formula  symmetry  case  method  remark  γ_surf [J/m^2]
AgHS(110) surface  Ama2  t_film = 4.3 Å  r²SCAN  -  0.14
layered LiMoO2(10-10) surface  R-3m  t_film = 6.4 Å  BEEF-vdW  doubtful: it includes the strain energy of another functional's geometry  1.80
CaAl2O4(010) surface  P2_1/m  t_film = 9.4 Å  PET-OMat-S (machine-learned potential)  -  0.90
Mg2Rh(10-10) surface  P-62m  t_film = 19.4 Å  HSEsol  doubtful: it includes the strain energy of another functional's geometry  1.28
MgTiN2(10-10) surface  R-3m  t_film = 6.1 Å  r²SCAN  -  3.84
TaWMo2P4(11-20) surface  P3m1  t_film = 8.1 Å  vdW-DF3-opt1  doubtful: it includes the strain energy of another functional's geometry  2.74
PdNi3  R-3m  (10-10) surface, 5.9 Å film  HSE  doubtful: it includes the strain energy of another functional's geometry  1.60
BiBO3(001) surface  P2_1/c  t_film = 7.9 Å  sX-LDA  doubtful: it includes the strain energy of another functional's geometry  0.62
Sr2TeH2  I4/mmm  (100) surface, 10.3 Å film  PET-OMAD-S+D3(BJ) (machine-learned potential)  -  1.21
Rb2LiRhBr6(11-20) surface  P-3m1  t_film = 14.5 Å  MS1  doubtful: it includes the strain energy of another functional's geometry  0.14
CaZnAs  C2/m  (010) surface, 8.4 Å film  DFT-LDA  doubtful: it includes the strain energy of another functional's geometry  0.80
Ni5Cu(110) surface  P4/mmm  t_film = 6.9 Å  r²SCAN+rVV10  doubtful: it includes the strain energy of another functional's geometry  2.76
Ta2Si(100) surface  Pnma  t_film = 6.7 Å  HSE  doubtful: it includes the strain energy of another functional's geometry  3.49
RbAu2AsS4(010) surface  I222  t_film = 11.8 Å  r²SCAN  -  0.11
YPdGa  Pnma  (001) surface, 11.3 Å film  r²SCAN  -  1.58
RuCo2Ni2  C2/m  (100) surface, 3.6 Å film  optPBE-vdW  doubtful: it includes the strain energy of another functional's geometry  2.37